First-principles data

## Mg₂ZnN₂ in I4/mmm, No. 139, holes
r²SCAN + spin-orbit coupling results
remark: The undoped crystal's own electrons and holes change the coefficient by 10 μV/K or more up to 10¹⁸ per cm³ at 600 K and up to 10¹⁹ at 900 K, and the second set's often at heavier doping and lower temperature too. Those values, of which some even have their sign reversed, hang on the gap, and on giving electrons and holes the same relaxation time. r2SCAN usually makes a gap too narrow. HSE06 gives these bands a gap of 1.33 eV
Seebeck coefficient at 900 K (doping 1e+18 per cm³): -81 μV/K
Seebeck coefficient at 900 K (doping 1e+19 per cm³): 341 μV/K
Seebeck coefficient at 900 K (doping 1e+20 per cm³): 407 μV/K
Seebeck coefficient at 900 K (doping 1e+21 per cm³): 216 μV/K

## Eu₂HoTaO₆ in P2₁/c, No. 14
DFT (r2SCAN) results
volume: 14 Å³ per atom

## LiBO₂ in I-42d, No. 122, calculated at 600 K
DFT (r2SCAN) results
lattice thermal conductivity within one 100 nm grain (a): 11 W/(m K)
lattice thermal conductivity within one 100 nm grain (b): 11 W/(m K)
lattice thermal conductivity within one 100 nm grain (c): 12 W/(m K)

## ZnSi₆₄ in P-43m, No. 215, calculated at 300 K
DFT (r2SCAN) results
median free path (heat carriers): 250 nm
median speed (heat carriers): 4.2 km/s
median lifetime (heat carriers): 46 ps

## BaSnOTe in Pnma, No. 62, calculated at 600 K
r²SCAN+rVV10 results
frequency below which heat is carried (50%): 33 cm-1
frequency below which heat is carried (90%): 94 cm-1

## MgS in R3m, No. 160, calculated at 300 K
DFT (r2SCAN) results
lattice thermal conductivity: 30 W/(m K)
isotopically pure lattice thermal conductivity: 31 W/(m K)
lattice thermal conductivity in 100 nm grains: 16 W/(m K)
lattice thermal diffusivity: 19 mm²/s
isochoric heat capacity: 1.60 MJ/(m³ K)
heat capacity weighted anharmonic linewidth percent of frequency: 0.63

## K3LiP2O7 in C2221, holes
r²SCAN + spin-orbit coupling results
remark: The holes are so heavy that they may hop rather than move in bands, which the calculation assumes
Seebeck coefficient at 300 K (doping 1e+18 per cm³): 768 μV/K
Seebeck coefficient at 300 K (doping 1e+19 per cm³): 570 μV/K
Seebeck coefficient at 300 K (doping 1e+20 per cm³): 372 μV/K
Seebeck coefficient at 300 K (doping 1e+21 per cm³): 175 μV/K

## Hf₂MoO₆ in P-1, No. 2
r²SCAN+U results
volume: 11 Å³ per atom

## Ca2NI in P63/mmc
DFT (r2SCAN) results
electronic permittivity: 5.16
ionic permittivity: 8.46
refractive index: 2.27
birefringence: 0.012
reflectance below the gap: 0.151
electronic polarisability: 12.6 Å³ per formula unit

## InBi in P4/nmm, No. 129, holes
HSE06 + spin-orbit coupling results
Seebeck coefficient at 600 K (doping 1e+18 per cm³): 44 μV/K
Seebeck coefficient at 600 K (doping 1e+19 per cm³): 45 μV/K
Seebeck coefficient at 600 K (doping 1e+20 per cm³): 50 μV/K
Seebeck coefficient at 600 K (doping 1e+21 per cm³): 41 μV/K

## Sc₄TiN₅ in I4/mmm, No. 139
DFT (r2SCAN) results
electron phonon coupling lambda: 0.40
three lowest branches share of lambda: 36 %
superconducting temperature: 0.58 K
superconducting temperature anisotropic: 13 K
superconducting temperature by McMillan's formula: 0.68 K
superconducting temperature by Allen and Dynes formula: 0.69 K

## AsO₂ in Pnma, No. 62
r²SCAN+rVV10 results
energy of formation: -1.3 eV per atom
measured: As2O4 (phase not stated): formation enthalpy = -189.7 kcal/mol (298 K)